Simulation summary

crystal  space group  case  functional  remark  result
cubic gallium(III) phosphide  -  sulfur–vacancy defect pair (S(P)–V(Ga)), charge 0, spin 1, about C3v symmetry, nucleus: Ga with 4 P at 2.36 Å, 4.59 Å from the atom with the most spin, mean of 6 alike  r2SCAN on HSE06 geometries  -  Voronoi spin population of the atom -0.001 electrons
AlCl₃I* → AlCl₂I* + Cl* step on a θ-CuAl₂(101) slab with mixed Al/Cu termination  -  -  rev-vdW-DF2  this method missed its lab check  forward barrier Ea,fwd, referenced to the adsorbed reactant 0.01 eV
amorphous In-Ga-Zn oxide (In:Ga:Zn = 2:1:3)  -  O atom (bonded to 2 In and 1 Zn; 3.33 Å from the defect) at an O vacancy holding two H (charge +2; as one H on metal and a hydroxyl; the missing O was bonded to 3 In and 1 Zn; nearest metals In at 2.1 Å, In at 2.1 Å, Zn at 2.5 Å, In at 2.6 Å and Zn at 3.2 Å)  HSE06 on r2SCAN geometries  such values missed their lab check; a learned potential made the glass  ¹⁷O QCC (C_Q) 3.37 MHz
surface reaction CH₃CH₂I* → C₂H₅* + I* over Mo(110) in the presence of 2.3 adsorbed acac groups per nm²  -  1.75 nm² cell, acac: acetylacetonate  rev-vdW-DF2  this method missed its lab check on clean surfaces' barriers; the layer has a lower arrangement that the search missed; any barrier to entering the layer is left out  ETS − E(gas-phase reactant) -0.29 eV
cubic ordered In₀.₂₅Al₀.₇₅As  P4̄3m, #215  lead dopant on an indium site (Pb(In)), chemically ordered alloy  HSE  this method missed its lab check  highest stable charge state 1 e; lowest stable charge state -1 e
Al(CH₃)₃ on Al-terminated NiAl(100)  -  -  rev-vdW-DF2  some starts fell apart, so it may be short-lived  nearest-neighbour Al_ads–Ni_surf distance 2.56 Å; shortest Al(adsorbate)–Al(surface) bond length 2.65 Å; nearest-neighbour C_ads–Al_surf distance 2.16 Å; longest Al-C bond length in the adsorbate 2.20 Å
(101̄0) LaCl₃ surface  -  reaction La(HCOO)2* + Cl* → La vacancy + LaCl(HCOO)2(g) at a top La atom (originally bonded to 8 Cl), periodic surface cell, 1.96 nm² in area  r2SCAN+rVV10  not checked against measurements  energy cost of releasing the etch product from the surface into the gas phase 5.00 eV
amorphous In-Ga mixed oxide with a molar In-to-Ga ratio of 3:1  -  Ga atom (bonded to 4 O; 3.96 Å from the defect) at interstitial H (charge +1; as a hydroxyl; nearest metals Ga at 2.2 Å, In at 2.6 Å, In at 2.6 Å, In at 2.7 Å and In at 2.7 Å)  r²SCAN  such values missed their lab check; a learned potential made the glass  ⁷¹Ga C_Q -14.4 MHz; electric-field-gradient (EFG) asymmetry η 0.89
Ge monomer on Mg(0001)  -  -  r2SCAN+rVV10  -  energy change on exchange with a surface atom -0.419 eV
wurtzite gallium(III) nitride  P6₃mc, #186  aluminum–boron defect pair (Al(Ga)–B(Ga)), charge +1, spin 1/2, about Cs symmetry, nucleus: Ga with 4 N at 1.93 to 1.95 Å, 1.94 Å from the atom with the most spin, mean of 2 alike  PBEsol on HSE06 geometries  -  CQ(⁶⁹Ga) 11.0 MHz; Voronoi spin population of the atom -0.002 electrons
unsupported 6-cation-layer Hf₀.₅Zr₀.₅O₂ (001) slab cleaved from the monoclinic P21/c phase  -  Hf and Zr in alternate planes, 2×1 cell, bare, doped with 2 Gd for Hf and 1 O vacancy per 53 Å² cell, dopants in the middle layers  one-shot HSE06 on r2SCAN+rVV10 orbitals and geometries  not checked against measurements  dissolution energy of bixbyite Gd₂O₃ with displaced host cations forming monoclinic HfO₂ 0.566 eV per Gd
one N atom on a suspended h-BN monolayer with a V_B whose 3 rim atoms are O-substituted  -  -  RPBE-D3(0) on r2SCAN+rVV10 geometries  r2SCAN+rVV10 missed the one such barrier measured; the highest hop lies on one face, not in the crossing; the top is a crossing of two spin states, not a saddle; changing places with one of the sheet's atoms may be far easier; partly strain, at r2SCAN+rVV10's lattice constant  E(TS) − E(sheet) − E(free atom) for passage through the sheet 0.64 eV; energy at the through-sheet transition state with respect to half a N₂ molecule 5.67 eV; TS energy for passing through the layer relative to the pristine-layer adatom 1.06 eV
(011̄2) surface of α-AlF₃ at its hexacoordinate site  -  ligand transfer F* + Al(CH3)3 → CH3* + AlF(CH3)2, which hands CH3 to a top Al atom (originally bonded to 6 F; already with 1 CH3 in place of as many F), periodic surface cell, 1.92 nm² in area  r2SCAN+rVV10  -  ΔZPE_ads (before reaction) 0.08 eV
cubic platinum dialuminide  Fm3̄m, #225  argon trapped by the platinum vacancy, Ar coordinated by 8 Al, vacancy formation energy included, Ar referenced to Ar gas and removed Pt to elemental Pt  r²SCAN  not checked against measurements  solution energy without ZPE correction 6.44 eV; ZPE-corrected solution energy 6.47 eV
chlorinated monoclinic HfO₂(1̄11) (2.3 terminal Cl nm⁻², 6.9 bridging Cl nm⁻²)  -  one impact of a neutral 25 eV Ar atom, normally incident, offset 0.1 Å from the centre of the widest interatomic gap at the top, straight-line path 0.14 Å from the O 0.6 Å below the top and 1.89 Å from the Hf 0.1 Å below the top, Ts = 0 K, depth positive into the host from its highest atom, negative above  r2SCAN molecular dynamics  one trajectory, not a mean  depth of the impinging particle after 39.9 fs of simulation time -0.95 Å; depth of the impinging particle after 41.8 fs of simulation time -0.83 Å; depth of the impinging particle after 86.1 fs of simulation time -0.45 Å; depth of the impinging particle after 158.7 fs of simulation time -2.22 Å; depth of the impinging particle after 221.7 fs of simulation time -4.17 Å; depth of the impinging particle after 263.7 fs of simulation time -5.54 Å
amorphous In-Zn mixed oxide with a molar In-to-Zn ratio of 1:2  -  O atom (bonded to 2 In and 2 Zn; to 2 In and 1 Zn without the defect; 3.90 Å from the defect) at an O vacancy holding two H (charge 0; as two H on metals; the missing O was bonded to 2 In and 1 Zn; nearest metals Zn at 1.8 Å, In at 1.9 Å, In at 2.4 Å, In at 3.1 Å and Zn at 3.6 Å)  LAK on r2SCAN geometries  such values missed their lab check; a learned potential made the glass  ¹⁷O QCC (C_Q) 2.70 MHz
SiH₂Cl adsorbed on Si-terminated NbSi₂(101̄2) precovered with 9.1 Cl per nm²  -  slab area 1.53 × 10⁻¹⁴ cm² per cell  RPBE//rev-vdW-DF2  the same calculation in rev-vdW-DF2 missed its lab check on clean surfaces; the surface itself rearranges; the layer rearranges into a higher form than its reference, and a lower one may exist; an adsorbed state may be short-lived; the layer has a lower arrangement that the search missed; the search may have missed a lower arrangement of the layer; may include a further rebuilding of the surface  formation energy taking SiH₄(g), HCl(g) and H₂(g) as reference states 0.32 eV; weakening of adsorption relative to the clean surface (positive if weaker) 1.35 eV
amorphous In-Ga oxide (In:Ga = 2:1)  -  In atom (bonded to 5 O; to 6 O without the defect; 2.64 Å from the defect) at an O vacancy (charge 0; the missing O was bonded to 2 In and 1 Ga; nearest metals Ga at 1.6 Å, In at 1.9 Å, In at 2.6 Å, Ga at 3.1 Å and In at 3.6 Å)  LAK on r2SCAN geometries  such values missed their lab check, which had only other elements; a learned potential made the glass  indium-115 quadrupolar coupling C_Q 241 MHz
reaction Ir(EtCp)(cod)* → Ir(cyclo[C(CHCH3)CHCHCHCH])(cod)* + H* on Ir(211) precovered with 7.7 NH per nm²  -  1.82 nm² cell, cod: 1,5-cyclooctadiene  harmonic transition-state theory on RPBE//rev-vdW-DF2  an adsorbed state may be short-lived; may be too fast, as any rise to the separated fragments isn't counted; the reactant is unbound in this method, so this means little  log10 of the rate constant of the forward reaction in s⁻¹ at 200 °C -2.3; log10 of the rate constant of the forward reaction in s⁻¹ at 300 °C 0.4; log10 of the rate constant of the forward reaction in s⁻¹ at 400 °C 2.3
an O vacancy with added NH near the interface of amorphous HfO2 on amorphous InGa3Zn2O8  -  0.2 Å into the amorphous HfO2 from interface 1  r²SCAN  one site in one model; includes a wider rearrangement of the stack; a lower structure may be missing; the passivant doesn't stay bonded at the defect; not checked against measurements  passivation energy E_pass with N₂ and H₂ molecules as atom reservoirs, negative for exothermic, at mid-gap EF of amorphous InGa₃Zn₂O₈ -1.08 eV; NH₃ passivation energy with H₂ as by-product, negative when exothermic, Fermi level mid-gap in amorphous InGa₃Zn₂O₈ -0.09 eV
C  Fd-3m  Ru on C's site, charge +1, spin 1/2, about D2d symmetry, nucleus: C with 4 C at 1.54 to 1.56 Å, 2.97 Å from the atom with the most spin, mean of 4 alike  DD-PBE0 on HSE06 geometries  -  A_iso(¹³C) -1.14 MHz; dipolar ¹³C hyperfine coupling constant T (A∥ = a_iso + 2T) 0.73 MHz; Voronoi spin population of the atom 0.000 electrons
a-In–Ga–Zn–O with cation ratio In:Ga:Zn = 2:1:1  -  O atom (bonded to 2 In and 1 Ga; 2.23 Å from the defect) at an O vacancy (charge +2; the missing O was bonded to 3 In and 1 Ga; nearest metals In at 2.2 Å, In at 2.3 Å, Ga at 2.4 Å, In at 2.5 Å and In at 3.3 Å)  r²SCAN  not checked against measurements; a learned potential made the glass; without the cell's charged background, about 0.2 eV higher per unit of positive charge; with the core hole its sign may differ  initial-state chemical shift of the O 1s binding energy from its mean in the defect-free film 0.43 eV; O 1s binding energy shift in the initial-state approximation, relative to the same atom without the defect 0.63 eV
clean silver (111) surface  -  ordered monolayer of the amine C18H39N (R-NH2 → RNH2*, R = octadecyl), packing density 3.97 molecules/nm², 2 per supercell  optB88-vdW on rev-vdW-DF2 geometries  not checked against measurements; noisy by about 0.05 eV  WF of the uncoated surface 4.80 eV
α-cristobalite SiO₂(101) surface with 4.9 NH₂/nm²  -  band of the N-H stretch of weakly hydrogen-bonded NH2 bonded to Hf and Si (the higher in wavenumber of 2 such; one mode per cell) at the reacting site after the step N-H* + Hf(NEtMe)4 → N-Hf(NEtMe)3* + HNEtMe, computational cell 1.6 nm² in area  rev-vdW-DF2  not checked against measurements; one of several forms of this termination; the product may have lower forms  infrared intensity I⊥ (per cell, field perpendicular to the surface plane) 18 km/mol